Calculated properties

Within HSE12s, SrSnS2 (010) (space group P21/m) (4.1-Å-thick slab) is found to have a computed lowest direct band-gap energy E_dir of 2.614 eV.
Within rVV10, a 2D sheet of HfTaTi2Se8 (space group Cm) (1L) is found to have an average DOS within approximately ±0.2 eV of the Fermi level of 0.443 states/eV per atom.
Ga2Al3P5 (space group C2) was studied in TASK, where its computed band gap equals 2.49 eV.
A S-on-O substitution (SO) in calcium iridate (space group P6322) (substitution level 1/18) was studied in r2SCAN+rVV10, where its average DOS within approximately ±0.4 eV of the Fermi level equals 0.392 states/eV per atom.
Within vdW-DF-cx, an Ag-on-Au substitution (AgAu) (12-fold site) in MgAu5Bi (space group P4/mmm) (substitution level 1/20) is found to have an average DOS within approximately ±0.4 eV of the Fermi level of 0.349 states/eV per atom.
Within r²SCAN, Hf4ZrFe5 (space group P4/mmm) is found to have a computed band gap of 0.00 eV.
A neutral Pb vacancy (VPb) (site 3 of 4) in Pb8S4SeTe3 (space group P-1) (32-atom supercell) was studied in HSE, where its computed maximum bandgap in the neighbourhood of the Fermi energy equals 1.153 eV and its computed ε(lowest unoccupied) − ε(highest occupied) equals 0.000 eV.
Y3PSe2 (10-10) (space group P-3m1) (13.8-Å-thick slab) was studied in r²SCAN, where its work function Φ equals 3.41 eV.
Within GGA-PBEsol, Fr2SnI4 (space group I4/mmm) is found to have a bulk modulus K of 13 GPa.
Within r²SCAN, CuGaAl (space group P4/nmm) is found to have an a-axis lattice constant of 4.074 Å, a unit-cell edge length c of 5.679 Å, a density ρ of 5.646 g/cm³, a nearest-neighbor distance averaged over all atoms of 2.480 Å and a shortest nearest-neighbor distance of 2.474 Å.
Within HSE, Cu2CdSiS2Se2 (space group Fmm2) is found to have a computed lowest direct band-gap energy E_dir of 1.885 eV.
A P-on-N substitution (PN) (next to 1 Hf and 5 Ti) in HfZr2Ti5N4 (space group Pmm2) (substitution level 1/12) was studied in GGA-PBEsol, where its energy of substitution equals 2.29 eV.
CdSn4Te5 (space group I4/mmm) was studied in HSE, where its computed band gap equals 0.00 eV.
InGa4AlSb6 (010) (space group Cm) (13.1-Å-thick slab) was studied in HISS+SOC (remark: doubtful: it includes the strain energy of another functional's geometry), where its surface formation energy equals 0.50 J/m2.
Within PET-OMat-S (machine-learned potential), an Au-on-Mg substitution (AuMg) in MgLaCuGa2 (space group I-4m2) (substitution level 1/5) is found to have an energy of substitution of -0.70 eV.
In experiments on Bi2Se3 (tetradymite type, R-3m), the band gap is 0.28 eV. Bi2Se3 (space group P21/m) was studied in WC, where its computed maximum bandgap in the neighbourhood of the Fermi energy equals 0.857 eV and its computed ε(lowest unoccupied) − ε(highest occupied) equals 0.857 eV.